Calculated properties

1. Ca₂LaTaO₆ (C2/m, no. 12): HSE06 calculated Eg (direct) 5.171 eV
2. ScCuOSe (P4/nmm), on the lattice of ScCuOS: DD-RSH-CAM calculated Eg (direct) 3.064 eV
3. chalcopyrite CuGaSe₂ (I4̄2d, no. 122), +0.75% biaxial strain in the (110) plane: HSE06 calculated Eg (direct) 1.329 eV, strain energy per atom 0.968 meV per atom, mean biaxial stress (tension positive) 0.930 GPa [expt.: unstrained CuGaSe2 (I-42d): band gap = 1.6 eV]
4. ordered InSe₀.₇₅S₀.₂₅ (R3m, no. 160), +1% uniaxial strain along [11-20], other dimensions held: r2SCAN+D3(BJ) calculated Eg (direct) 0.841 eV